According to ωB97M-V//ωB97X-D3(BJ), the gas-phase dissociative ionization e⁻ + SnCl2I2 → SnCl2I⁺ + I + 2 e⁻ (remark: not checked against measurements) has a thermochemical threshold at 0 K of 10.58 eV.
According to PBE0-D3(BJ)//ωB97X-D3(BJ), O⁻ formation from gaseous TeOF4 by electron-induced ion-pair dissociation, leaving TeF4⁺ (remark: not checked against measurements) has a thermochemical threshold at 0 K of 12.34 eV.
At the B2GP-PLYP-D3(BJ)//ωB97X-D3(BJ) level, F⁻ formation from gaseous ZrF(NH2) by electron-induced ion-pair dissociation, leaving Zr(NH2)⁺ (remark: not checked against measurements; a ground state's spin is unsure) shows a thermochemical threshold at 0 K of 9.33 eV.
At the r2SCAN-D4//ωB97X-D3(BJ) level, the gas-phase ion-pair formation e⁻ + SeMe(vinyl) → SeMe⁻ + C2H3⁺ + e⁻ (remark: not checked against measurements) shows a thermochemical threshold at 0 K of 10.08 eV.
According to CCSD(T)//ωB97X-D3(BJ), the gas-phase dissociative ionization e⁻ + InMe2Cl → InMeCl + CH3⁺ + 2 e⁻ (remark: not checked against measurements) has a thermochemical threshold at 0 K of 12.48 eV.
At the B2GP-PLYP-D3(BJ)//ωB97X-D3(BJ) level, the gas-phase dissociative ionization e⁻ + MoF5(NHMe) → MoF4(NHMe)⁺ + F + 2 e⁻ (remark: not checked against measurements) shows a thermochemical threshold at 0 K of 12.36 eV.
At the ωB97M-V//ωB97X-D3(BJ) level, the reaction Mo(C2H4)(CO)3(g) + e⁻ → Mo(CO)3(g) + C2H4⁺(g) + 2e⁻ (remark: not checked against measurements) shows a thermochemical threshold at 0 K of 11.48 eV.
According to CCSD(T)//ωB97X-D3(BJ), the gas-phase dissociative ionization e⁻ + ZnMe(O2CH) → Zn(O2CH)⁺ + CH3 + 2 e⁻ (remark: not checked against measurements) has a thermochemical threshold at 0 K of 11.44 eV.